formula, symmetry, system, functional, computed smallest direct gap [eV]
Zn3YPAs2, P-6m2, (11-20)-plane biaxial strain: +2.25%, HSE06@PBE, 1.481